Task: estimate the LDA result for a N atom occupying an O lattice site (N_{O}) in OsOCl2 [Immm] (1 in 9).
Answer: average DOS within approximately ±0.4 eV of the Fermi level 0.226 states/eV per atom

Task: estimate the r2SCAN result for Ga substituting for Ge in SrCd2Ge2 [I4/mmm] (1 in 10).
Answer: average DOS within approximately ±0.4 eV of the Fermi level 0.286 states/eV per atom